First-principles data

We ran PBEsol on diffusion of Ga along the fcc Rh Σ5 (210)[001] symmetric tilt GB (remark: the same calculation in r2SCAN missed its lab check) and found that its energy of the substitutional Ga above the most stable state of Ga there is 0.00 eV, its energy of the pair of substitutional Ga and a vacancy on Rh sites above the most stable state of Ga there is 1.26 eV and its energy of the Ga interstitial or interstitialcy above the most stable state of Ga there is 0.66 eV.
When in-plane Ga diffusion at the Cu(111)/TiN(111) coincidence interface (N-terminated TiN) (4:3 surface unit cells, twist angle 30°, in-plane strain in TiN of -2.4% and -2.4%) is calculated with PBEsol (remark: the same calculation in r2SCAN missed its lab check; an idealized interface), the energy of the substitutional Ga above the most stable state of Ga there is 0.00 eV and the energy of the pair of substitutional Ga and a vacancy on Cu sites above the most stable state of Ga there is 0.31 eV.